Simulation summary

Task: estimate the transition-state theory on optB88-vdW//r²SCAN+rVV10 result for tricarbonyl(trimethylenemethane)ruthenium adsorbed on a full inhibitor layer of trichloro(propyl)silane (bound by Si(nPr)Cl3 → SiC3H7Cl2* + Cl*; 2.0 per nm²) on bare Cu(111) (1.48 nm² cell, gas at 10 Pa) (remark: not checked against measurements; with estimated vibrations).
Answer: log10 of the equilibrium fractional coverage of the molecular (non-dissociated) precursor state at 250 °C, ignoring its reactions -7.9

Q: What does RPBE on r²SCAN geometries give for the point defect Ni(N) in tetragonal Ti₂N in P4₂/mnm (Δμi ≤ 0 and vacancy E_f ≥ 0 as the only bounds on the rich limits, no limits from other compounds) (remark: not checked against measurements)?
A: The heat of solution of bulk nickel at the Ti-rich limit is 1.87 eV and the heat of solution of bulk nickel at the N-rich limit is 5.42 eV.

Task: estimate the r²SCAN+rVV10 on rescaled rev-vdW-DF2 geometries result for one carbon atom incorporated on the silicon sublattice in the outermost plane of the silicon-terminated (110) face of Mo₃Si (remark: the same calculation in rev-vdW-DF2 missed its lab check on pure metals).
Answer: C-on-Si formation energy E_form (chemical potentials: gas-phase CH₄ − 2 H₂ for C, elemental solid for Si) 3.35 eV and impurity segregation energy, E(this site) − E(same site type 3.2 Å deep) -1.92 eV

Q: What does rev-vdW-DF2//r²SCAN+rVV10 give for the reaction O-AlMe(OiPr)* → O-AlMe(OH)* + MeCH=CH2 (alkene elimination; following O-H* + AlMe2(OiPr) → O-AlMe(OiPr)* + CH4; the grafted Al is bonded to one O and one OH of the surface) on α-cristobalite SiO2(101) with 4.9 single silanols per nm² (1.63 nm² cell) (remark: not checked against measurements)?
A: The energy barrier is 1.87 eV and the activation energy of the reverse reaction starting from the adsorbed products is 0.96 eV.

Q: What does PBEsol + dilute-defect thermodynamics give for the point defect V(Sc) in cubic Al₃Sc in Pm3̄m (remark: not checked against measurements)?
A: The E_f,eff (low T, stoichiometric composition) is 1.27 eV.

Task: estimate the r²SCAN+rVV10//rev-vdW-DF2 result for CH₃C(CH₃)N* → CH₃C(CH₂)N* + H* on Mo(110) (remark: not checked against measurements).
Answer: reaction energy relative to isolated adsorbed species, without coadsorbate interactions -0.76 eV

Task: estimate the transition-state theory on rev-vdW-DF2//r²SCAN+rVV10 result for the reaction MoOCl4 → MoOCl3* + Cl* at a full inhibitor layer of butanethiol (bound by BuSH → C4H9* + S* + ½ H2; 2.7 per nm²) on clean W(110) (lateral cell area 1.48 nm², under 10 Pa of gas) (remark: not checked against measurements; an unconfirmed saddle; the inhibitors move aside, over an unknown barrier; with estimated vibrations).
Answer: Arrhenius activation energy Ea with the adsorbed state as initial state, T = 400 °C 0.43 eV, log10 of the rate constant from the adsorbed state in s⁻¹ at 400 °C 10.0, log10(k_−1/s⁻¹) for the reverse step at 400 °C 3.8 and log10 of the reaction probability at 400 °C 0.0

Task: estimate the TASK result for a Si dangling bond (backed by three N) near the interface of Si3N4 on the polar faces of Al0.25Ga0.75N (1.0 Å into the amorphous Si3N4 from interface 2, the N face, (000-1), of Al0.25Ga0.75N against Si3N4) (remark: one site in one model; the same calculation in HSE06 missed its lab check).
Answer: ε(+1/0) − E_VBM, Al₀.₂₅Ga₀.₇₅N 2.84 eV and ε(0/-1) − E_VBM, Al₀.₂₅Ga₀.₇₅N 3.32 eV